the reaction Ru(CH2C(CH)CH2)(CO)3* → Ru(CO)3* + CH2C(CH)CH2* on Al-terminated RuAl(100) by optB88-vdW//rev-vdW-DF2 (remark: this method puts whole depositions too far uphill) → reaction energy with each species adsorbed separately -0.77 eV
the reaction CH3C(O)CHC(CH2)O* + O* → CH2C(O)CHC(CH2)O* + OH* on Rh(111) by r²SCAN+rVV10//rev-vdW-DF2 (remark: not checked against measurements; the slab's lower magnetic state isn't used) → reaction energy with each species adsorbed separately -0.23 eV
Si(100)-2×1:H, with a single H on every dimer atom, reaction Mo(MeCp)(CO)2(NO) → Mo(CO)2(NO)* + MeCp* (opening one of the surface's Si-Si bonds; Mo(MeCp)(CO)2(NO) = dicarbonyl(methylcyclopentadienyl)(nitrosyl)molybdenum), slab cell with a surface area of 1.18 nm² by optB88-vdW//r²SCAN+rVV10 (remark: not checked against measurements) → energy change of reaction from isolated reactants to adsorbed products 1.50 eV
a-SiOₓ (x = 1.5, Si44O66 model), reaction Si-O + H2O → Si-OH + H-O of one molecule with one Si-O bond, site selected as typical, Si–O distance 1.64 Å, first shell of 4 O for the attacked Si and 2 Si for the leaving O, Si–O–Si = 124° by PBE0-D3(BJ) on r²SCAN+rVV10 geometries (remark: the same calculation in r2SCAN+rVV10 missed its lab check on reaction energies; the glass is a bond-switching model) → reaction energy relative to the gas-phase molecule and the pristine glass (negative = exothermic) 0.75 eV
SiBCN (amorphous, 8 at% H, model formula Si28B24N54C8H10), reaction Si-N + H2 → Si-H + H-N of one molecule with one Si-N bond, 3-bond average, typical sites by PBE0-D3(BJ) on r²SCAN+rVV10 geometries (remark: the same calculation in r2SCAN+rVV10 missed its lab check on reaction energies; the glass is a bond-switching model; this glass's gap and easiest reactions may be those of defects; many such bonds gave no path; at some sites the attacked bond doesn't fully break) → reaction energy relative to the gas-phase molecule and the pristine glass (negative = exothermic) 1.23 eV
dissociation of SiCl2N(C(CH3)(NCH3))(CH3)* into Me-amd* and SiCl2* on Ni/Si-terminated NiSi(111), Me-amd: N,N'-dimethylacetamidinate by r²SCAN+rVV10//rev-vdW-DF2 (remark: not checked against measurements) → reaction energy with each species adsorbed separately -0.22 eV
reaction MoCl* + H* → Mo* + HCl* on Si-terminated hexagonal MoSi2(10-11) by r²SCAN+rVV10//rev-vdW-DF2 (remark: this method puts whole depositions too far uphill) → reaction energy with each species adsorbed separately 2.70 eV
the reaction Pt(acac)2* → Pt(acac)* + acac* on Pt(111), acac: acetylacetonate by rev-vdW-DF2 (remark: this method puts whole depositions too far uphill) → reaction energy with each species adsorbed separately 0.47 eV
transfer of one H atom from adsorbed Cp to the Mo(111) surface to leave adsorbed cyclo[CCHCHCHCH] by RPBE//rev-vdW-DF2 (remark: not checked against measurements) → reaction energy with each species adsorbed separately 0.10 eV
decomposition CH3NCH2* → CH3NCH* + H* over Al-terminated γ-TiAl(110) by optB88-vdW//rev-vdW-DF2 (remark: not checked against measurements) → reaction energy with each species adsorbed separately -0.46 eV
clean TiO2(110) (rutile), etch step *OH + *OH → *O + H2O(g) (H2O forming from OH and a neighbouring OH; once the site has reacted with 2 HBr), A = 1.15 nm² per surface cell by rev-vdW-DF2//r²SCAN+rVV10 (remark: not checked against measurements; sensitive to the slab's thickness; the initial surface may have a lower form) → ΔE_rxn (to separated products) 1.91 eV, ΔE to the adsorbed final state, prior to desorption 0.42 eV
amorphous Al2O3 with 7.2 OH/nm², reaction [C2H5O]* + HfCl4 → Cl* + [C2H5O]HfCl3 at a full inhibitor layer of ethanol (bound by EtOH + OH* → C2H5O* + H2O; 5.4 per nm²), less one molecule per cell,, slab cell with a surface area of 1.11 nm² by optB88-vdW//r²SCAN+rVV10 (remark: not checked against measurements; one patch of a glass that a learned potential made; the slab has a lower form) → reaction energy from the separated reactants to the separated products 0.32 eV
the reaction SiI3OCH3* → SiI2OCH3* + I* on Si-terminated TaSi2(10-12) by RPBE//rev-vdW-DF2 (remark: not checked against measurements; the surface itself rearranges) → reaction energy with each species adsorbed separately -1.16 eV
elementary step N2O* + * → NO* + N* on Ir(111) by RPBE//rev-vdW-DF2 (remark: not checked against measurements) → reaction energy with each species adsorbed separately -1.17 eV
reaction Sc(Me-amd)3* → Sc(CH3NC(CH3)NCH2)(Me-amd)2* + H* on Al/Sc-terminated Al3Sc(111), Me-amd: N,N'-dimethylacetamidinate by rev-vdW-DF2 (remark: this method puts whole depositions too far uphill) → reaction energy with each species adsorbed separately -0.12 eV
CHCCHCHC* → CCHCHC* + CH* on Ru(10-11) by RPBE//rev-vdW-DF2 (remark: not checked against measurements) → reaction energy with each species adsorbed separately -0.92 eV